Calculated properties

PBE0-D3(BJ) on r²SCAN+rVV10 geometries run on amorphous LaAlO3, reaction La-O + H2 → La-H + H-O of one molecule with one La-O bond, at one 2.22 Å bond picked for a low product, with the attacked La bonded to 6 O, and the leaving O to 3 La at angles of 118° and 127° to the bond (remark: a learned potential made the glass) finished: calculated gap of the cell at Γ (before the molecule comes) = 6.00 eV, calculated gap of the cell at Γ (with the molecule beside it, before it reacts) = 6.12 eV
PBE0-D3(BJ) on r²SCAN+rVV10 geometries run on hydrogenated amorphous silicon-carbon alloy (a-SiC:H) with 42 at.% H (model composition Si40C44H60), reaction Si-H + CH3OH → Si-OCH3 + H2 of one molecule with one Si-H bond, H bound to 1 Si is displaced from Si with 1 H and 3 C ligands, at a single representative 1.49 Å bond (remark: the glass is a bond-switching model) finished: calculated gap of the cell at Γ (before the molecule comes) = 4.47 eV, calculated gap of the cell at Γ (with the molecule beside it, before it reacts) = 4.45 eV, calculated gap of the cell at Γ (at the transition state) = 4.44 eV, calculated gap of the cell at Γ (in the product) = 4.45 eV
PBE0-D3(BJ) on r²SCAN+rVV10 geometries run on InGaZnO4 in non-crystalline form, reaction In-O + NH3 → In-NH2 + H-O of one molecule with one In-O bond, at one 2.27 Å bond picked for a low product, with the attacked In bonded to 5 O, and the leaving O to 1 Ga, 2 Zn and 1 In at angles of 90°, 95° and 118° to the bond (remark: a learned potential made the glass; the attacked bond doesn't fully break) finished: calculated gap of the cell at Γ (at the transition state) = 3.33 eV, calculated gap of the cell at Γ (in the product) = 3.37 eV
PBE0-D3(BJ) on r²SCAN+rVV10 geometries run on amorphous GeS2, reaction Ge-S + H2 → Ge-H + H-S of one molecule with one Ge-S bond, at one 2.26 Å bond picked as typical, with the attacked Ge bonded to 4 S, and the leaving S to 2 Ge at an angle of 83° to the bond (remark: a learned potential made the glass) finished: calculated gap of the cell at Γ (before the molecule comes) = 3.29 eV, calculated gap of the cell at Γ (with the molecule beside it, before it reacts) = 3.27 eV, calculated gap of the cell at Γ (at the transition state) = 2.75 eV, calculated gap of the cell at Γ (in the product) = 3.26 eV
PBE0-D3(BJ) on r²SCAN+rVV10 geometries run on Si28B24N54C8H10 model of amorphous SiBCN with 8 at.% hydrogen, reaction B-N + HBr → B-Br + H-N of one molecule with one B-N bond, selected typical bond: 1.44 Å, target B coordination: 2 N and 1 C, leaving N coordination: 2 B and 1 Si, angles to the bond at that N: 98°, 129° (remark: the glass is a bond-switching model; this glass's gap and easiest reactions may be those of defects) finished: calculated gap of the cell at Γ (before the molecule comes) = 3.82 eV, calculated gap of the cell at Γ (with the molecule beside it, before it reacts) = 4.37 eV
PBE0-D3(BJ) on r²SCAN+rVV10 geometries run on CH2-bridged OSG (SiCOH) with CH2 at 25% of the bridging sites (modeled as Si32C16O48H32), reaction Si-C + HBr → Si-Br + H-C of one molecule with one Si-C bond, one bond chosen as representative, 1.85 Å long, coordination 2 O + 2 C at the attacked Si and 2 H + 2 Si at the leaving C, angles to the bond at that C 109°, 109°, 110° (remark: the glass is a bond-switching model) finished: calculated gap of the cell at Γ (before the molecule comes) = 7.13 eV, calculated gap of the cell at Γ (with the molecule beside it, before it reacts) = 7.19 eV, calculated gap of the cell at Γ (at the transition state) = 6.09 eV, calculated gap of the cell at Γ (in the product) = 7.06 eV
PBE0-D3(BJ) on r²SCAN+rVV10 geometries run on Al2SiO5 in non-crystalline form, reaction Si-O + HCl → Si-Cl + H-O of one molecule with one Si-O bond, at one 1.6 Å bond of the attacked SiO4 unit, selected for low transition-state energy, the leaving O bridging 1 Si and 1 Al at an angle of 115° (remark: a learned potential made the glass; the molecule falls apart with no barrier; the attacked bond doesn't fully break) finished: calculated gap of the cell at Γ (in the product) = 6.48 eV
PBE0-D3(BJ) on r²SCAN+rVV10 geometries run on amorphous Nb2O5, reaction Nb-O + HBr → Nb-Br + H-O of one molecule with one Nb-O bond, at one 2.09 Å bond picked for a low transition state, with the attacked Nb bonded to 5 O, and the leaving O to 2 Nb at an angle of 127° to the bond (remark: a learned potential made the glass; the molecule falls apart with no barrier; the attacked bond doesn't fully break) finished: calculated gap of the cell at Γ (in the product) = 4.26 eV
PBE0-D3(BJ) on r²SCAN+rVV10 geometries run on TiSi2O6 in non-crystalline form, reaction Si-O + NH3 → Si-NH2 + H-O of one molecule with one Si-O bond, for cleavage of one 1.61 Å bond chosen for its low final-state energy, with attack on Si bound to 4 O and the leaving O bridging 1 Si and 1 Ti at 159° (remark: a learned potential made the glass; the highest of 3 saddles) finished: calculated gap of the cell at Γ (at the transition state) = 5.87 eV
r²SCAN+rVV10 run on Y2O3 in non-crystalline form, reaction Y-O + HBr → Y-Br + H-O of one molecule with one Y-O bond, at one 2.28 Å bond picked for a low transition state and for a low product, with the attacked Y bonded to 5 O, and the leaving O to 4 Y at angles of 92°, 92° and 132° to the bond (remark: a learned potential made the glass) finished: calculated gap of the cell at Γ (before the molecule comes) = 4.28 eV
r²SCAN+rVV10 run on hydrogenated amorphous silicon carbonitride (SiCN:H) with 21% H (modelled as Si46N32C26H28), reaction Si-N + H2 → Si-H + H-N of one molecule with one Si-N bond, at one 1.81 Å bond picked as typical, with the attacked Si bonded to 3 N and 1 C, and the leaving N to 3 Si at angles of 113° and 121° to the bond (remark: the glass is a bond-switching model; this glass's gap and easiest reactions may be those of defects) finished: calculated gap of the cell at Γ (before the molecule comes) = 3.15 eV, calculated gap of the cell at Γ (with the molecule beside it, before it reacts) = 3.14 eV, calculated gap of the cell at Γ (at the transition state) = 3.19 eV, calculated gap of the cell at Γ (in the product) = 3.17 eV
PBE0-D3(BJ) on r²SCAN+rVV10 geometries run on BPSG (Si28B6P4O75 model, Si:B:P = 14:3:2), reaction B-O + H2S → B-SH + H-O of one molecule with one B-O bond, at one 1.37 Å bond of the attacked BO3 unit, selected for low transition-state energy, the leaving O bridging 1 B and 1 Si at an angle of 118° (remark: the glass is a bond-switching model) finished: calculated gap of the cell at Γ (before the molecule comes) = 7.73 eV, calculated gap of the cell at Γ (with the molecule beside it, before it reacts) = 6.47 eV
r²SCAN+rVV10 run on Ga2O3 in non-crystalline form, reaction Ga-O + NH3 → Ga-NH2 + H-O of one molecule with one Ga-O bond, single typical site: bond length 1.84 Å, Ga under attack with 4 O neighbors, departing O with 3 Ga neighbors and angles to the bond of 114° and 114° (remark: a learned potential made the glass) finished: calculated gap of the cell at Γ (before the molecule comes) = 2.53 eV, calculated gap of the cell at Γ (with the molecule beside it, before it reacts) = 2.09 eV
PBE0-D3(BJ) on r²SCAN+rVV10 geometries run on Y2Si2O7 in non-crystalline form, reaction Si-O + NH3 → Si-NH2 + H-O of one molecule with one Si-O bond, local environment of one typical 1.64 Å bond: 4 O around the attacked Si, 2 Si and 1 Y around the leaving O, whose remaining bonds make 101° and 121° with that bond (remark: a learned potential made the glass; the highest of 2 saddles) finished: calculated gap of the cell at Γ (at the transition state) = 6.63 eV
PBE0-D3(BJ) on r²SCAN+rVV10 geometries run on CaMgSi2O6 in non-crystalline form, reaction Mg-O + HF → Mg-F + H-O of one molecule with one Mg-O bond, single typical site, bond length 2.14 Å, first shell of target Mg: 4 O, of leaving O: 1 Si and 3 Mg, angles to the bond at O: 88°, 116°, 133° (remark: a learned potential made the glass; the molecule falls apart with no barrier) finished: calculated gap of the cell at Γ (in the product) = 6.59 eV
r²SCAN+rVV10 run on SnO2 in non-crystalline form, reaction Sn-O + HCl → Sn-Cl + H-O of one molecule with one Sn-O bond, single typical site: bond length 2.07 Å, Sn under attack with 5 O neighbors, departing O with 3 Sn neighbors and angles to the bond of 113° and 128° (remark: a learned potential made the glass) finished: calculated gap of the cell at Γ (before the molecule comes) = 1.05 eV
PBE0-D3(BJ) on r²SCAN+rVV10 geometries run on Si40O40N18C10H14 model of amorphous SiOCN with 11 at.% hydrogen, reaction Si-C + HCl → Si-Cl + H-C of one molecule with one Si-C bond, single site chosen for a low-energy transition state: bond length 1.98 Å, Si under attack with 3 O and 1 C neighbors, departing C with 2 H and 2 Si neighbors and angles to the bond of 101°, 102° and 140° (remark: the glass is a bond-switching model; a higher saddle may lie on the way) finished: calculated gap of the cell at Γ (at the transition state) = 3.28 eV
PBE0-D3(BJ) on r²SCAN+rVV10 geometries run on amorphous TeO2, reaction Te-O + HF → Te-F + H-O of one molecule with one Te-O bond, at one 1.91 Å bond picked as typical, with the attacked Te bonded to 3 O, and the leaving O to 2 Te at an angle of 131° to the bond (remark: a learned potential made the glass) finished: calculated gap of the cell at Γ (before the molecule comes) = 4.68 eV
PBE0-D3(BJ) on r²SCAN+rVV10 geometries run on WO3 in non-crystalline form, reaction W-O + HCl → W-Cl + H-O of one molecule with one W-O bond, at one 1.7 Å bond picked for a low transition state, with the attacked W bonded to 5 O, and the leaving O to 1 W (remark: a learned potential made the glass; its cells are open ones, with large voids) finished: calculated gap of the cell at Γ (before the molecule comes) = 4.42 eV, calculated gap of the cell at Γ (with the molecule beside it, before it reacts) = 4.41 eV
PBE0-D3(BJ) on r²SCAN+rVV10 geometries run on La2Hf2O7 in non-crystalline form, reaction La-O + H2O → La-OH + H-O of one molecule with one La-O bond, single 2.42 Å bond chosen for low ETS, 6 O around the attacked La, 1 Hf and 2 La around the leaving O, whose other bonds make 104° and 131° with this one (remark: a learned potential made the glass) finished: calculated gap of the cell at Γ (before the molecule comes) = 6.05 eV, calculated gap of the cell at Γ (with the molecule beside it, before it reacts) = 6.19 eV
PBE0-D3(BJ) on r²SCAN+rVV10 geometries run on amorphous SiO2 (densified), reaction Si-O + HCl → Si-Cl + H-O of one molecule with one Si-O bond, one representative site, d(Si–O) = 1.62 Å, ∠Si–O–Si = 139°, attacked Si bound to 4 O, leaving O to 2 Si (remark: the glass is a bond-switching model) finished: calculated gap of the cell at Γ (before the molecule comes) = 8.25 eV, calculated gap of the cell at Γ (with the molecule beside it, before it reacts) = 7.42 eV
PBE0-D3(BJ) on r²SCAN+rVV10 geometries run on Al3O3N in non-crystalline form, reaction Al-N + NH3 → Al-NH2 + H-N of one molecule with one Al-N bond, for cleavage of one typical Al–N bond of length 1.91 Å, Al center bound to 1 O and 3 N, departing N bound to 4 Al, angles at N of 87°, 113° and 114° to the bond (remark: a learned potential made the glass; the attacked bond doesn't fully break) finished: calculated gap of the cell at Γ (at the transition state) = 5.61 eV, calculated gap of the cell at Γ (in the product) = 5.51 eV
PBE0-D3(BJ) on r²SCAN+rVV10 geometries run on a-BN with sp² hybridization, reaction B-N + HBr → B-Br + H-N of one molecule with one B-N bond, single reaction site picked for a low TS: breaking bond 1.44 Å, first shell of attacked B 3 N, first shell of leaving N 3 B, angles to the bond at leaving atom 106° and 112° (remark: the glass is a bond-switching model) finished: calculated gap of the cell at Γ (before the molecule comes) = 4.03 eV
PBE0-D3(BJ) on r²SCAN+rVV10 geometries run on Si2N2O in non-crystalline form, reaction Si-O + CH3OH → Si-OCH3 + H-O of one molecule with one Si-O bond, scissile bond of 1.63 Å chosen to give a low-energy transition structure, attacked Si center bearing 3 O and 1 N, departing O 2-fold coordinated by Si with a bond angle of 122° (remark: a learned potential made the glass; the attacked bond doesn't fully break) finished: calculated gap of the cell at Γ (at the transition state) = 5.97 eV, calculated gap of the cell at Γ (in the product) = 5.92 eV